Simulation summary

lanthanum bismuth aluminum oxide LaBiAl2O6 (space group R32), Bi-site Ti (TiBi), site fraction 1/4
functional: PBEsol
remark: doubtful
total spin moment per cell: 0.999 μ_B

HgSb2O6 (space group P-31m), Si substituting for Sb, 1 in 6
functional: PBE+D4
remark: doubtful
total spin moment per cell: 0.000 μ_B
highest spin magnetic moment among all atomic sites: 0.000 μ_B